- Sr2Ag3InBi4 (space group C222, orthorhombic), Pd substitutional on Ag (Pd_{Ag}) (4-fold site), 1-in-9 replacement: DFT (r2SCAN) substitution energy -0.32 eV
- La2WMoC3 (space group Cm, monoclinic): hybrid DFT (HSE06) (remark: doubtful: it includes the strain energy of another functional's geometry) formation energy -0.22 eV per atom
- Li3Al2GaO6 (space group C2/m, monoclinic): SevenNet-0 (machine-learned potential) shear modulus (Hill average) 73.50 GPa, Young's modulus (Hill average) 184.8 GPa, highest zone-centre vibration of the computed cell 614.5 cm⁻¹, energy of mixing from LiAlO2 and LiGaO2 in the R-3m structure 2.729 meV/atom, Poisson's ratio (Hill average) 0.257, longitudinal speed of sound in a polycrystal 7.620 km/s
- VSn2NbS8 (space group P2/m, monoclinic), Te substitutional on S (Te_{S}) (site 2 of 4), 1-in-16 replacement: HSE06+D3(BJ) density of states within about 0.4 eV of the Fermi level 0.052 states/eV per atom, spin polarisation near the Fermi level 34.57 %, net spin moment of the cell 4 μB, largest spin moment on one atom 1.779 μB
- Ra2MgSb2 (space group Ibam, orthorhombic), neutral missing Sb atom (v_{Sb}), cell size N_atoms = 30: DFT (r2SCAN) largest shift of a host atom 0.185 Å
- Rh3Cu4Ni (space group Cmmm): SevenNet-l3i5 (machine-learned potential) bulk modulus 174 GPa
- LiNbTe2 (space group P63/mmc, hexagonal), neutral Te-on-Li antisite defect (Te_{Li}), 32-atom cell, μi = μi(pure element): MS0 (remark: doubtful: it includes the strain energy of another functional's geometry) formation energy 4.58 eV
- IrSbAs(010) (space group P21/c, monoclinic), thickness t = 9.5 Å: DFT (r2SCAN) surface energy 1.29 J/m²
- SrBeAsH (space group P3m1), (11-20) surface, 5.9 Å film: r²SCAN+D3(BJ) ionization potential 4.16 eV
- MoRu10Co (space group R-3, rhombohedral), Ir substitutional on Co (Ir_{Co}), 1-in-4 replacement: vdW-DF3-opt1 density of states within about 0.4 eV of the Fermi level 1.102 states/eV per atom
- MgSc3In2(10-10) (space group P-3m1, trigonal), thickness t = 4.3 Å: hybrid DFT (HSE06) density of states within about 0.2 eV of the Fermi level 0.737 states/eV per atom
- Cu5AsSe6 (space group C2/m, monoclinic): DFT (PBEsol) density of states within about 0.4 eV of the Fermi level 0.470 states/eV per atom
- GeSi3C3Sn (space group Amm2, orthorhombic), N substitutional on C (N_{C}) (4-fold site), 1-in-12 replacement: DFT (PBEsol) density of states within about 0.4 eV of the Fermi level 0.089 states/eV per atom
- Ba2CaS3 (space group P-3m1, trigonal), Cs substitutional on Ba (Cs_{Ba}), 1-in-8 replacement: hybrid DFT (HSE06) (remark: doubtful: it includes the strain energy of another functional's geometry) substitution energy 4.69 eV
- L10 NiFe, Pd substitutional on Ni (Pd_{Ni}), 1-in-16 replacement: DFT (r2SCAN) density of states within about 0.4 eV of the Fermi level 0.623 states/eV per atom, spin polarisation near the Fermi level -57.11 %, net spin moment of the cell 56.41 μB, largest spin moment on one atom 3.004 μB
- MoNi3(001) (space group Pmmn, orthorhombic), thickness t = 4.4 Å: hybrid DFT (HSE06) theoretical band gap 0.00 eV